CsAgTeS3 (P21/c), Mg-on-Ag substitution, 1/4 substitution by PET-OMat-S (machine-learned potential) → substitution energy -2.04 eV
YScInAl (P4mm), Ga substituting for In, 1 in 8 by r2SCAN → substitution energy -0.08 eV
BaNiSnGe2 (I4mm), Co-on-Ni substitution, 1/5 substitution by PET-OMat-S (machine-learned potential) → substitution energy 0.41 eV
Y4SiPTe2 (P2/m), Sn-on-Si substitution, 1/4 substitution by r2SCAN+SOC (remark: doubtful: it includes the strain energy of another functional's geometry) → substitution energy 0.43 eV
rhombohedral Bi2Te3, Ru-on-Bi substitution, 1/14 substitution by HSE06 (remark: doubtful: it includes the strain energy of another functional's geometry) → substitution energy 0.92 eV
CuZnAs (Cmc21), S-on-As substitution, 1/8 substitution by LDA (remark: doubtful: it includes the strain energy of another functional's geometry) → substitution energy -0.30 eV
Ag3Cu2 (P4/mmm), Cd-on-Ag substitution (next to 12 Ag), 1/24 substitution by PBEsol → substitution energy -0.27 eV
Ta3Cu (Pm-3n), Zr substituting for Ta, 1 in 24 by r2SCAN → substitution energy 0.00 eV
YCo2AlC (Cmcm), Hf-on-Y substitution, 1/6 substitution by PET-OMAD-S (machine-learned potential) → substitution energy 0.34 eV
Cd3Zn2Se2Te3 (Cm), Au substituting for Cd (next to 4 Se), 1 in 9 by PBEsol → substitution energy 1.85 eV
c-BN, In-on-B substitution, 1/27 substitution by HSE06 → substitution energy 10.74 eV
Hf4Co7Ge6 (Im-3m), Cd-on-Ge substitution, 1/12 substitution by PET-MAD-S 1.6 (machine-learned potential) → substitution energy 2.09 eV
K3Au3As2 (R-3m), Mg-on-Au substitution, 1/12 substitution by MACE-MPA-0 (machine-learned potential) → substitution energy -0.29 eV
Sr6S5Se (C2/m), Sc-on-Sr substitution (site 1 of 2), 1/24 substitution by r2SCAN (remark: doubtful) → substitution energy 1.75 eV
RbUO3 (Pm-3m), Na-on-Rb substitution, 1/8 substitution by PBEsol → substitution energy 0.52 eV
ZnSe, Ge-on-Se substitution, 1/16 substitution by MACE-MPA-0+D3(BJ) (machine-learned potential) → substitution energy 3.16 eV
In5Ga2As2Sb5 (Cm), Ge-on-In substitution (site 3 of 5), 1/15 substitution by HSE06 → substitution energy 1.13 eV
NbW3S6Se2 (Imm2), Bi substituting for Se, 1 in 4 by LDA (remark: doubtful: it includes the strain energy of another functional's geometry) → substitution energy 2.17 eV
Cu2CdSnS2Se2 (C2), As-on-Se substitution, 1/8 substitution by LDA (remark: doubtful: it includes the strain energy of another functional's geometry) → substitution energy 1.00 eV
chalcopyrite ZnSnAs2 (I-42d), Mg substituting for Sn, 1 in 8 by r2SCAN+rVV10 → substitution energy 0.43 eV
BaSb3 (C2/m), Sn substituting for Sb (3-fold site), 1 in 24 by PBEsol → substitution energy 0.00 eV
D019 MoIr3, Cu-on-Ir substitution, 1/18 substitution by PBEsol → substitution energy 1.09 eV
Ti6Rh7Al16 (Fm-3m), Co-on-Rh substitution (site 1 of 2), 1/7 substitution by BEEF-vdW → substitution energy 0.98 eV
Zr2InGa2 (P4/mbm), Ge-on-Ga substitution, 1/12 substitution by PBEsol → substitution energy 0.00 eV